[r2SCAN+U] PuCr2CuO8 in Cmmm: states at the Fermi level = 0.36 per eV per atom
[DFT-r2SCAN] Zr2CAs in P6_3/mmc: states at the Fermi level = 0.52 per eV per atom
[DFT-r2SCAN] Ti4NbCo3 in Pmmm: states at the Fermi level = 0.76 per eV per atom
[DFT-r2SCAN] ordered Mg0.75Hg0.25 in R32: states at the Fermi level = 0.37 per eV per atom
[r2SCAN+rVV10] Ga2Zn2Sr2Ba in R-3m: states at the Fermi level = 0.65 per eV per atom
[DFT-r2SCAN] EuPd2Sb2 in P4/nmm: states at the Fermi level = 0.54 per eV per atom
[DFT-r2SCAN] AuPdCa2N in P4/mmm: states at the Fermi level = 0.34 per eV per atom
[DFT-r2SCAN] Ga3Ir2Ca3 in Pnma: states at the Fermi level = 0.45 per eV per atom
[DFT-r2SCAN] Rh2BiSe2 in P2_1/m: states at the Fermi level = 0.50 per eV per atom
[DFT-r2SCAN] Ga7CuBa2 in P4mm: states at the Fermi level = 0.30 per eV per atom
[DFT-r2SCAN] SnNi12B5 in Immm: states at the Fermi level = 0.52 per eV per atom
[DFT-r2SCAN] IrTi3C in Imma: states at the Fermi level = 0.63 per eV per atom